Au2La3 in P4/mbm, no. 127; PBEsol; DOS near E_F (about ±0.2 eV): 1.104 states/eV per atom; ΔE relative to I4/mmm: -24.75 meV per atom
C12H12Br4CuN2 in P-1, no. 2, at 8 GPa; N12; DOS near E_F (about ±0.4 eV): 0.076 states/eV per atom
La2Sb2O4I3Br in I4mm, no. 107; MACE-MPA-0+D3(BJ) (machine-learned potential); atomic volume: 24.0 Å^3/atom
spinel In2NiO4, spins ferromagnetic; r²SCAN; atomic volume: 12.7 Å^3/atom
C7H3F2Sb in P21/m, no. 11; rVV10; minimum optical phonon frequency ω_min at the Γ point (imaginary modes negative): -39.30 cm^-1
Ca3ZnO in Pm-3m; PBEsol; atomic volume: 21.6 Å^3/atom
PtRbO6I in P312, no. 149; r²SCAN; theoretical minimum direct band gap: 2.528 eV
Ge5S3Se6Te in P3m1, no. 156; rev-vdW-DF2; ρ_calc: 5.232 g/cm³; nearest-neighbor distance averaged over all atoms: 2.563 Å; lattice parameter a: 3.556 Å; lattice constant c: 30.74 Å; ⟨d⟩ from the Ge site to its 6 NNs: 2.589 Å